First-principles data

an N vacancy with added F near the Al2O3/GaN(0001) interface (6.2 Å into the GaN from interface 2, the N face, (000-1), of GaN against Al2O3) was studied in HSE06 (remark: one site in one model; not checked against measurements), where its ΔE_rxn for passivation at E_F = (E_C + E_V)/2 of GaN (molecular F2 reservoir, negative = exothermic) equals -4.18 eV and its HF-based passivation reaction energy with 1/2 H2 by-product (negative if exothermic), Fermi energy at mid-gap of GaN equals -1.28 eV.